Task: estimate the RPBE result for a single Cu adatom at a close-packed step of fcc Co(100).
Answer: shortest distance to an Co atom at the bottom of the step 2.47 angstrom, adatom Bader charge at the step's foot -0.06 e and Hirshfeld local magnetic moment magnitude at the bottom of the step 0.05 μ_B